Relaxed structures from a DFT study of Ni on Si's site at the C core of the Lomer edge dislocation in SiC (F-43m)

They can include metastable forms and reference structures, such as a clean host or a free molecule. Learned potentials proposed many of the starting structures, and made any amorphous part.

The defect in the dipole's cell (C280NiSi279, charge -1, net moment 3 μB), relaxed in r2SCAN:
560
Lattice="15.3561 -15.482 -1.5404 15.3562 15.482 1.5401 0 0 12.3218" pbc="T T T"
Si 15.31 -13.821 -0.002
C 16.969 -12.723 0
C 13.916 -12.65 0
Si 15.75 -9.395 0.002
Si 18.83 -9.441 0
Si 12.737 -9.322 0
Si 9.73 -9.21 0
C 20.433 -8.353 0
C 14.277 -8.264 0
C 17.316 -8.302 0.001
C 8.188 -8.195 0
C 11.27 -8.207 0.001
Si 6.649 -5.162 0
Si 9.726 -5.163 0
Si 12.735 -5.073 0
Si 15.732 -4.989 0
Si 18.823 -4.947 0
Si 21.969 -4.882 0.003
Si 25.121 -4.88 0.002
C 8.187 -4.177 0
C 5.178 -4.059 0
C 11.197 -4.059 0
C 14.164 -3.906 0
C 17.214 -3.86 0
C 20.339 -3.791 0
C 26.751 -3.801 0.003
C 23.534 -3.709 0.007
Si 7.037 -1.04 0
Si 9.337 -1.04 0
Si 4.175 -0.677 0
Si 12.197 -0.677 0
Si 1.12 -0.582 -0.002
Si 15.25 -0.583 0
Si 18.356 -0.515 -0.001
Si 28.722 -0.515 -0.006
Si 21.553 -0.367 -0.003
Si 25.521 -0.383 -0.017
C 15.065 -14.905 1.54
Si 14.073 -11.566 1.54
Si 17.122 -11.632 1.54
C 18.761 -10.56 1.54
C 15.665 -10.487 1.54
C 12.677 -10.374 1.54
Si 8.188 -7.184 1.54
Si 11.272 -7.188 1.54
Si 14.287 -7.197 1.54
Si 17.328 -7.191 1.54
Si 20.437 -7.205 1.541
Si 23.544 -7.209 1.541
C 6.641 -6.176 1.54
C 9.734 -6.176 1.54
C 12.777 -6.118 1.54
C 15.788 -6.082 1.54
C 18.868 -6.074 1.54
C 21.986 -6.041 1.542
Si 8.187 -3.175 1.54
Si 5.249 -3.017 1.54
Si 11.124 -3.017 1.54
Si 14.041 -2.822 1.54
Si 17.097 -2.758 1.54
Si 20.26 -2.667 1.54
Si 26.826 -2.67 1.537
Si 23.55 -2.544 1.539
C 6.771 -2.049 1.54
C 9.603 -2.049 1.54
C 3.929 -1.759 1.54
C 12.445 -1.759 1.54
C 15.464 -1.67 1.54
C 18.558 -1.612 1.54
C 28.525 -1.612 1.539
C 21.771 -1.482 1.54
C 25.313 -1.484 1.549
Si 6.233 1.435 1.54
Si 10.14 1.435 1.54
Si 3.045 1.598 1.54
Si 13.327 1.598 1.54
Si 16.418 1.662 1.54
Si 19.439 1.758 1.54
Si 27.645 1.753 1.535
Si 22.256 2.084 1.54
Si 24.833 2.078 1.539
C 8.189 2.409 1.54
C 4.781 2.656 1.54
C 11.595 2.655 1.54
C 14.762 2.757 1.54
C 17.814 2.83 1.54
C 20.7 3.048 1.541
C 26.385 3.047 1.54
C 23.544 3.32 1.542
Si 6.623 5.946 1.54
Si 9.754 5.946 1.54
Si 12.903 6.04 1.54
Si 15.983 6.086 1.54
Si 18.993 6.163 1.541
Si 22.003 6.273 1.54
C 8.188 7.109 1.54
C 11.3 7.127 1.54
C 14.417 7.177 1.54
C 17.454 7.218 1.54
C 20.461 7.275 1.541
Si 18.995 10.41 1.54
Si 12.907 10.533 1.541
Si 15.996 10.495 1.54
C 14.515 11.622 1.54
C 17.567 11.575 1.54
Si 15.31 -13.821 3.082
C 16.969 -12.723 3.081
C 13.916 -12.65 3.08
Si 15.75 -9.395 3.079
Si 18.829 -9.442 3.08
Si 12.737 -9.322 3.081
Si 9.73 -9.21 3.081
C 20.432 -8.355 3.08
C 14.276 -8.264 3.08
C 17.316 -8.302 3.079
C 8.188 -8.195 3.08
C 11.27 -8.207 3.08
Si 6.649 -5.162 3.081
Si 9.726 -5.163 3.081
Si 12.735 -5.073 3.081
Si 15.732 -4.989 3.081
Si 18.823 -4.948 3.08
Si 21.969 -4.882 3.08
Si 25.122 -4.883 3.08
C 8.187 -4.177 3.081
C 5.178 -4.059 3.081
C 11.197 -4.059 3.081
C 14.164 -3.906 3.081
C 17.215 -3.86 3.081
C 20.34 -3.792 3.081
C 26.747 -3.796 3.08
C 23.543 -3.699 3.08
Si 7.037 -1.04 3.081
Si 9.336 -1.04 3.081
Si 4.174 -0.677 3.081
Si 12.198 -0.677 3.081
Si 1.12 -0.583 3.081
Si 15.25 -0.583 3.081
Si 18.357 -0.516 3.081
Si 28.726 -0.517 3.08
Si 21.554 -0.368 3.081
Si 25.534 -0.37 3.08
C 5.897 0.377 3.08
C 10.477 0.376 3.081
C 2.798 0.515 3.081
C 13.576 0.515 3.08
C 16.663 0.576 3.081
C 19.76 0.673 3.081
C 27.325 0.674 3.08
C 22.725 1.067 3.081
C 24.362 1.067 3.08
Si 8.188 3.577 3.08
Si 4.907 3.761 3.08
Si 11.468 3.761 3.08
Si 14.608 3.85 3.08
Si 17.658 3.918 3.08
Si 20.61 4.099 3.08
Si 26.478 4.096 3.08
Si 23.545 4.284 3.08
C 6.597 4.782 3.08
C 9.779 4.782 3.08
C 12.971 4.92 3.08
C 16.067 4.992 3.08
C 19.054 5.108 3.08
C 22.014 5.269 3.08
C 25.074 5.269 3.08
Si 11.296 8.277 3.081
Si 14.405 8.289 3.081
Si 17.443 8.287 3.08
Si 20.459 8.295 3.081
C 9.743 9.44 3.082
C 12.866 9.402 3.082
C 15.943 9.4 3.08
C 18.953 9.364 3.081
Si 14.629 12.725 3.079
Si 17.687 12.661 3.08
C 16.265 13.812 3.08
C 15.067 -14.903 4.623
Si 14.081 -11.558 4.618
Si 17.126 -11.629 4.62
C 18.763 -10.559 4.62
C 15.671 -10.482 4.617
C 12.677 -10.375 4.62
Si 8.188 -7.185 4.621
Si 11.272 -7.189 4.621
Si 14.287 -7.197 4.621
Si 17.327 -7.192 4.62
Si 20.437 -7.205 4.62
Si 23.544 -7.209 4.62
C 6.641 -6.177 4.621
C 9.734 -6.177 4.621
C 12.777 -6.119 4.621
C 15.788 -6.082 4.621
C 18.868 -6.074 4.621
C 21.986 -6.041 4.619
Si 8.187 -3.175 4.621
Si 5.249 -3.017 4.621
Si 11.124 -3.017 4.621
Si 14.041 -2.822 4.621
Si 17.098 -2.759 4.621
Si 20.26 -2.667 4.621
Si 26.826 -2.67 4.624
Si 23.55 -2.544 4.622
C 6.771 -2.049 4.621
C 9.603 -2.049 4.621
C 3.929 -1.759 4.621
C 12.445 -1.759 4.621
C 15.464 -1.67 4.621
C 18.559 -1.612 4.621
C 28.525 -1.612 4.622
C 21.771 -1.482 4.621
C 25.313 -1.484 4.612
Si 6.233 1.435 4.621
Si 10.14 1.435 4.621
Si 3.045 1.598 4.621
Si 13.328 1.598 4.621
Si 16.418 1.662 4.621
Si 19.439 1.758 4.621
Si 27.645 1.753 4.626
Si 22.256 2.084 4.621
Si 24.833 2.078 4.622
C 8.189 2.409 4.621
C 4.78 2.656 4.621
C 11.595 2.655 4.621
C 14.762 2.757 4.621
C 17.814 2.83 4.621
C 20.7 3.048 4.62
C 26.385 3.047 4.62
C 23.544 3.32 4.619
Si 6.623 5.945 4.621
Si 9.754 5.945 4.621
Si 12.904 6.039 4.621
Si 15.984 6.085 4.621
Si 18.993 6.163 4.62
Si 22.003 6.273 4.621
C 8.188 7.107 4.621
C 11.3 7.126 4.621
C 14.419 7.175 4.621
C 17.454 7.218 4.62
C 20.461 7.274 4.62
Si 18.995 10.41 4.621
Si 12.908 10.532 4.621
Si 15.997 10.494 4.621
C 14.515 11.621 4.621
C 17.566 11.576 4.621
Si 15.318 -13.815 6.163
C 16.977 -12.72 6.16
C 13.935 -12.631 6.152
Si 15.751 -9.395 6.16
Si 18.831 -9.441 6.161
Si 12.737 -9.324 6.161
Si 9.729 -9.213 6.162
C 20.434 -8.353 6.161
C 14.277 -8.265 6.161
C 17.317 -8.302 6.161
C 8.188 -8.196 6.161
C 11.27 -8.209 6.161
Si 6.649 -5.163 6.161
Si 9.726 -5.163 6.161
Si 12.735 -5.073 6.161
Si 15.732 -4.989 6.161
Si 18.823 -4.947 6.161
Si 21.969 -4.882 6.158
Si 25.121 -4.88 6.159
C 8.187 -4.177 6.161
C 5.178 -4.059 6.161
C 11.197 -4.059 6.161
C 14.164 -3.907 6.161
C 17.214 -3.86 6.161
C 20.339 -3.791 6.161
C 26.751 -3.801 6.158
C 23.534 -3.709 6.154
Si 7.037 -1.04 6.161
Si 9.337 -1.04 6.161
Si 4.175 -0.677 6.162
Si 12.197 -0.677 6.161
Si 1.12 -0.582 6.163
Si 15.25 -0.583 6.161
Si 18.356 -0.515 6.162
Si 28.722 -0.515 6.167
Si 21.553 -0.367 6.164
Si 25.521 -0.383 6.178
C 5.898 0.377 6.161
C 10.477 0.376 6.161
C 2.8 0.516 6.162
C 13.575 0.515 6.161
C 16.662 0.577 6.161
C 19.758 0.674 6.161
C 27.325 0.676 6.165
C 22.723 1.067 6.16
C 24.357 1.062 6.154
Si 8.189 3.577 6.161
Si 4.909 3.762 6.161
Si 11.468 3.761 6.161
Si 14.608 3.85 6.161
Si 17.657 3.918 6.161
Si 20.608 4.101 6.159
Si 26.477 4.092 6.164
Si 23.547 4.283 6.16
C 6.598 4.782 6.161
C 9.779 4.782 6.161
C 12.971 4.92 6.161
C 16.066 4.992 6.161
C 19.052 5.109 6.16
C 22.014 5.269 6.16
C 25.075 5.269 6.16
Si 11.297 8.277 6.16
Si 14.405 8.289 6.16
Si 17.443 8.287 6.161
Si 20.459 8.294 6.161
C 9.743 9.44 6.16
C 12.866 9.402 6.16
C 15.943 9.4 6.161
C 18.954 9.363 6.161
Si 14.629 12.725 6.162
Si 17.687 12.661 6.161
C 16.265 13.812 6.162
C 25.272 -1.549 7.632
C 15.093 -14.898 7.701
Si 14.081 -11.56 7.701
Si 17.128 -11.629 7.701
C 18.765 -10.558 7.701
C 15.672 -10.483 7.701
C 12.677 -10.376 7.701
Si 8.188 -7.186 7.701
Si 11.272 -7.189 7.701
Si 14.287 -7.198 7.701
Si 17.328 -7.191 7.701
Si 20.438 -7.202 7.701
Si 23.545 -7.206 7.701
C 6.641 -6.177 7.701
C 9.734 -6.177 7.701
C 12.777 -6.119 7.701
C 15.788 -6.082 7.701
C 18.868 -6.074 7.701
C 21.988 -6.038 7.701
Si 8.187 -3.175 7.701
Si 5.25 -3.017 7.701
Si 11.124 -3.017 7.701
Si 14.041 -2.822 7.701
Si 17.097 -2.758 7.701
Si 20.262 -2.664 7.702
Si 26.802 -2.654 7.707
Si 23.567 -2.538 7.693
C 6.771 -2.049 7.701
C 9.604 -2.049 7.701
C 3.93 -1.759 7.701
C 12.445 -1.759 7.701
C 15.463 -1.67 7.701
C 18.557 -1.611 7.701
C 28.519 -1.61 7.703
C 21.769 -1.479 7.701
Si 6.236 1.436 7.701
Si 10.14 1.435 7.701
Si 3.05 1.599 7.702
Si 13.327 1.598 7.701
Si 16.417 1.662 7.701
Si 19.438 1.759 7.701
Si 27.671 1.77 7.709
Si 22.251 2.091 7.697
Si 24.837 2.054 7.707
C 8.189 2.409 7.701
C 4.784 2.657 7.701
C 11.595 2.655 7.701
C 14.761 2.757 7.701
C 17.813 2.831 7.701
C 26.385 3.042 7.7
C 20.696 3.052 7.698
C 23.549 3.317 7.695
Si 6.624 5.946 7.701
Si 9.754 5.946 7.701
Si 12.903 6.04 7.701
Si 15.983 6.085 7.701
Si 18.994 6.162 7.701
Si 22.004 6.27 7.702
C 8.188 7.109 7.701
C 11.3 7.127 7.701
C 14.417 7.177 7.702
C 17.454 7.218 7.701
C 20.462 7.273 7.702
Si 18.995 10.41 7.701
Si 12.907 10.533 7.7
Si 15.996 10.495 7.702
C 14.515 11.622 7.702
C 17.567 11.575 7.701
Si 15.318 -13.815 9.24
C 16.977 -12.719 9.242
Si 15.751 -9.395 9.242
Si 18.831 -9.441 9.242
Si 12.737 -9.324 9.241
Si 9.729 -9.213 9.241
C 20.434 -8.353 9.242
C 14.277 -8.265 9.242
C 17.317 -8.302 9.242
C 8.188 -8.196 9.241
C 11.27 -8.209 9.241
Si 6.649 -5.163 9.241
Si 9.726 -5.163 9.241
Si 12.735 -5.073 9.241
Si 15.733 -4.989 9.241
Si 18.824 -4.946 9.241
Si 21.973 -4.875 9.241
Si 25.119 -4.876 9.241
C 8.187 -4.177 9.241
C 5.178 -4.059 9.241
C 11.197 -4.059 9.241
C 14.164 -3.907 9.241
C 17.215 -3.86 9.241
C 20.34 -3.79 9.241
C 26.741 -3.794 9.241
C 23.542 -3.698 9.241
Si 7.039 -1.04 9.241
Si 9.337 -1.04 9.242
Si 4.18 -0.677 9.242
Si 12.197 -0.677 9.241
Si 1.131 -0.58 9.242
Si 15.249 -0.583 9.241
Si 18.354 -0.514 9.241
Si 28.724 -0.502 9.241
Si 21.549 -0.362 9.241
Ni 25.554 -0.369 9.241
C 5.902 0.377 9.242
C 10.477 0.376 9.242
C 2.809 0.517 9.242
C 13.575 0.515 9.242
C 16.661 0.577 9.241
C 19.753 0.676 9.241
C 27.433 0.756 9.241
C 22.702 1.086 9.242
C 24.294 1.101 9.241
Si 8.189 3.578 9.242
Si 4.91 3.763 9.242
Si 11.468 3.761 9.242
Si 14.607 3.851 9.241
Si 17.657 3.918 9.242
Si 20.609 4.099 9.241
Si 26.477 4.089 9.241
Si 23.548 4.273 9.241
C 6.599 4.783 9.242
C 9.78 4.782 9.242
C 12.971 4.921 9.242
C 16.066 4.993 9.242
C 19.053 5.108 9.241
C 22.017 5.264 9.241
C 25.075 5.265 9.241
Si 11.295 8.28 9.242
Si 14.404 8.291 9.242
Si 17.442 8.287 9.242
Si 20.459 8.294 9.241
C 9.742 9.443 9.241
C 12.863 9.406 9.242
C 15.943 9.4 9.242
C 18.954 9.363 9.241
Si 14.623 12.729 9.243
Si 17.687 12.661 9.241
C 16.266 13.812 9.242
C 13.935 -12.632 9.251
C 15.067 -14.903 10.78
Si 14.081 -11.558 10.784
Si 17.126 -11.629 10.782
C 18.763 -10.559 10.782
C 15.671 -10.482 10.785
C 12.677 -10.375 10.782
Si 8.188 -7.185 10.781
Si 11.272 -7.189 10.781
Si 14.287 -7.197 10.782
Si 17.328 -7.191 10.782
Si 20.438 -7.202 10.782
Si 23.545 -7.206 10.782
C 6.641 -6.177 10.782
C 9.734 -6.177 10.782
C 12.777 -6.119 10.782
C 15.788 -6.082 10.782
C 18.868 -6.074 10.782
C 21.988 -6.038 10.782
Si 8.187 -3.175 10.782
Si 5.25 -3.017 10.782
Si 11.124 -3.017 10.782
Si 14.041 -2.822 10.782
Si 17.097 -2.758 10.781
Si 20.262 -2.664 10.781
Si 26.802 -2.654 10.776
Si 23.566 -2.538 10.789
C 6.771 -2.049 10.782
C 9.604 -2.049 10.782
C 3.93 -1.759 10.782
C 12.445 -1.759 10.782
C 15.463 -1.67 10.782
C 18.557 -1.611 10.781
C 28.519 -1.609 10.78
C 21.769 -1.479 10.781
Si 6.236 1.436 10.782
Si 10.14 1.435 10.782
Si 3.051 1.599 10.781
Si 13.327 1.598 10.782
Si 16.417 1.662 10.782
Si 19.438 1.759 10.782
Si 27.671 1.77 10.774
Si 22.251 2.09 10.786
Si 24.838 2.054 10.776
C 8.189 2.409 10.782
C 4.784 2.657 10.782
C 11.595 2.655 10.782
C 14.761 2.757 10.782
C 17.812 2.831 10.782
C 26.385 3.042 10.782
C 20.696 3.052 10.785
C 23.549 3.317 10.788
Si 6.624 5.947 10.782
Si 9.754 5.946 10.782
Si 12.903 6.04 10.782
Si 15.983 6.086 10.782
Si 18.993 6.162 10.782
Si 22.004 6.27 10.781
C 8.188 7.109 10.782
C 11.299 7.128 10.782
C 14.417 7.177 10.782
C 17.454 7.218 10.782
C 20.462 7.273 10.781
Si 18.995 10.41 10.782
Si 12.902 10.539 10.782
Si 15.994 10.496 10.782
C 14.512 11.623 10.782
C 17.566 11.575 10.782
C 25.272 -1.549 10.851
C 5.898 0.377 12.322
C 10.477 0.376 12.322
C 2.8 0.516 12.322
C 13.575 0.515 12.322
C 16.662 0.576 12.322
C 19.758 0.674 12.322
C 27.325 0.676 12.318
C 22.723 1.067 12.323
C 24.357 1.062 12.328
Si 8.189 3.578 12.322
Si 4.909 3.762 12.322
Si 11.468 3.761 12.322
Si 14.608 3.851 12.322
Si 17.657 3.918 12.322
Si 20.608 4.101 12.323
Si 26.477 4.092 12.318
Si 23.546 4.283 12.323
C 6.598 4.783 12.322
C 9.779 4.782 12.322
C 12.971 4.921 12.322
C 16.066 4.993 12.322
C 19.052 5.109 12.323
C 22.014 5.269 12.323
C 25.075 5.269 12.323
Si 11.295 8.28 12.322
Si 14.404 8.291 12.322
Si 17.442 8.287 12.322
Si 20.459 8.294 12.321
C 9.742 9.443 12.322
C 12.863 9.406 12.321
C 15.942 9.4 12.322
C 18.954 9.363 12.322
Si 14.623 12.729 12.32
Si 17.687 12.661 12.322
C 16.266 13.812 12.321
